Calculations on dichlorobis(cyclopentadienyl)hafnium adsorbed on a full inhibitor layer of bis(dimethylamino)dimethylsilane (bound by SiMe2(NMe2)2 → SiC4H12N* + C2H6N*; 1.3 per nm²) on clean W(110) (1.48 nm² slab cell, gas phase at 10 Pa) with transition-state theory on optB88-vdW//r2SCAN+rVV10 (remark: not checked against measurements; the inhibitors move aside, over an unknown barrier; with estimated vibrations) yield a base-10 logarithm of the equilibrium fractional coverage of the intact adsorbate at 250 °C, without reactions of -9.5.

Calculations on N,N-dimethylaniline adsorbed on model SiOCH: methylated a-SiO$_{2}$, 2.8 Si-CH$_{3}$ nm⁻², 1.4 OH nm⁻² (1.45 nm² slab cell, gas phase at 10 Pa) with transition-state theory on rev-vdW-DF2//r2SCAN+rVV10 (remark: not checked against measurements; one patch of a glass that a learned potential made; the slab may have a lower form) yield a base-10 logarithm of the equilibrium fractional coverage of the intact adsorbate at 250 °C, without reactions of -6.9.

With transition-state theory on rev-vdW-DF2//r2SCAN+rVV10, we obtain for MoCl5 adsorbed on a full inhibitor layer of trimethoxy(propyl)silane (bound by Si(nPr)(OMe)3 → SiC6H15O3* + ½ H2; 1.9 per nm²) on bare Ru(0001) (1.57 nm² cell, gas at 10 Pa) (remark: not checked against measurements; its electronic state is in doubt; the inhibitors move aside, over an unknown barrier; with estimated vibrations) a base-10 logarithm of the equilibrium fractional coverage of the intact adsorbate at 400 °C, without reactions of 0.0.

With transition-state theory on r2SCAN+rVV10, we obtain for butanethiol adsorbed on amorphous Si3N4 with 4.3 NH2 and 4.3 NH per nm² (1.16 nm² cell, gas at 10 Pa) (remark: not checked against measurements; one patch of a glass that a learned potential made; the slab has a lower form) a base-10 logarithm of the equilibrium fractional coverage of the intact adsorbate at 250 °C, without reactions of -6.5.